Computed values

| Compound | Space group | Theory | Result |
|---|---|---|---|
| rhombohedral Y2(SO4)3 | R-3c, #167 | r²SCAN | avg. on-site spring constant k of Y 252 N/m; avg. on-site spring constant k of S 1279 N/m; avg. on-site spring constant k of O 375 N/m |
| orthorhombic Ca2MnFeO5 | Pnma, #62 | r²SCAN+U | avg. on-site spring constant k of Ca 125 N/m; avg. on-site spring constant k of Mn 324 N/m; avg. on-site spring constant k of Fe 344 N/m; avg. on-site spring constant k of O 181 N/m |
| orthorhombic InGa2N3 | Cmc2_1, #36 | r²SCAN | avg. on-site spring constant k of In 248 N/m; avg. on-site spring constant k of Ga 290 N/m; avg. on-site spring constant k of N 277 N/m |
| hexagonal Mg2ZnBN3 | P6_3/mmc, #194 | r²SCAN | avg. on-site spring constant k of Mg 168 N/m; avg. on-site spring constant k of Zn 163 N/m; avg. on-site spring constant k of B 594 N/m; avg. on-site spring constant k of N 336 N/m |
| trigonal Ag3Mg2SbO6 | P3_112, #151 | r²SCAN | avg. on-site spring constant k of Ag 134 N/m; avg. on-site spring constant k of Mg 170 N/m; avg. on-site spring constant k of Sb 579 N/m; avg. on-site spring constant k of O 222 N/m |
| orthorhombic GaRhSe3 | Pnma, #62 | r²SCAN+rVV10 | avg. on-site spring constant k of Ga 163 N/m; avg. on-site spring constant k of Rh 251 N/m; avg. on-site spring constant k of Se 155 N/m |
| monoclinic VSe3 | P2_1/m, #11 | r²SCAN+rVV10 | avg. on-site spring constant k of V 179 N/m; avg. on-site spring constant k of Se 129 N/m |
| monoclinic MgAl(HPO4)(PO4)·2H2O | P2_1, #4 | r²SCAN | avg. on-site spring constant k of Mg 171 N/m; avg. on-site spring constant k of Al 465 N/m; avg. on-site spring constant k of H 264 N/m; avg. on-site spring constant k of P 1066 N/m; avg. on-site spring constant k of O 436 N/m |
| SrCrF4 | I4/mcm | r²SCAN+U | avg. on-site spring constant k of Sr 139 N/m; avg. on-site spring constant k of Cr 250 N/m; avg. on-site spring constant k of F 100 N/m |
| monoclinic Sr2ScF7 | P2_1/c, #14 | r²SCAN | avg. on-site spring constant k of Sr 126 N/m; avg. on-site spring constant k of Sc 300 N/m; avg. on-site spring constant k of F 99 N/m |
| chalcopyrite CuBSe2 | - | r²SCAN | avg. on-site spring constant k of Cu 81 N/m; avg. on-site spring constant k of B 181 N/m; avg. on-site spring constant k of Se 201 N/m |
| triclinic BiMgO(AsO4) | P-1, #2 | r²SCAN | avg. on-site spring constant k of Bi 235 N/m; avg. on-site spring constant k of Mg 152 N/m; avg. on-site spring constant k of As 783 N/m; avg. on-site spring constant k of O 245 N/m |
| triclinic Na2HPO4·H2O | P-1, #2 | r²SCAN | avg. on-site spring constant k of Na 55 N/m; avg. on-site spring constant k of H 248 N/m; avg. on-site spring constant k of P 1033 N/m; avg. on-site spring constant k of O 399 N/m |
| tetragonal Ba5OS4 | I4, #79 | r²SCAN+rVV10 | avg. on-site spring constant k of Ba 77 N/m; avg. on-site spring constant k of O 42 N/m; avg. on-site spring constant k of S 68 N/m |
| PbCl2-type BaBrCl | - | r²SCAN+rVV10 | avg. on-site spring constant k of Ba 68 N/m; avg. on-site spring constant k of Br 55 N/m; avg. on-site spring constant k of Cl 36 N/m |
| Hf2CP | P63/mmc | r²SCAN | avg. on-site spring constant k of Hf 222 N/m; avg. on-site spring constant k of C 187 N/m; avg. on-site spring constant k of P 192 N/m |
| monoclinic BiTeSe | C2/m, #12 | r²SCAN+rVV10 | avg. on-site spring constant k of Bi 85 N/m; avg. on-site spring constant k of Te 87 N/m; avg. on-site spring constant k of Se 81 N/m |
| monoclinic Ba2SnBiAs | P2_1/m, #11 | r²SCAN+rVV10 | avg. on-site spring constant k of Ba 56 N/m; avg. on-site spring constant k of Sn 104 N/m; avg. on-site spring constant k of Bi 57 N/m; avg. on-site spring constant k of As 93 N/m |
| tetragonal MnGaSn | I4/mmm, #139 | r²SCAN | avg. on-site spring constant k of Mn 93 N/m; avg. on-site spring constant k of Ga 82 N/m; avg. on-site spring constant k of Sn 96 N/m |
| hexagonal Zr6AlTe2 | P-62m, #189 | r²SCAN | avg. on-site spring constant k of Zr 124 N/m; avg. on-site spring constant k of Al 168 N/m; avg. on-site spring constant k of Te 147 N/m |
| orthorhombic Ca3In2P4 | Pnnm, #58 | r²SCAN | avg. on-site spring constant k of Ca 73 N/m; avg. on-site spring constant k of In 131 N/m; avg. on-site spring constant k of P 115 N/m |
| BaZrO3 | I4/mcm | r²SCAN | avg. on-site spring constant k of Ba 91 N/m; avg. on-site spring constant k of Zr 342 N/m; avg. on-site spring constant k of O 154 N/m |
| BiP3O9 | P21/c | r²SCAN | avg. on-site spring constant k of Bi 175 N/m; avg. on-site spring constant k of P 1020 N/m; avg. on-site spring constant k of O 379 N/m |
| SrMnPF | P4/nmm | r²SCAN | avg. on-site spring constant k of Sr 102 N/m; avg. on-site spring constant k of Mn 126 N/m; avg. on-site spring constant k of P 122 N/m; avg. on-site spring constant k of F 79 N/m |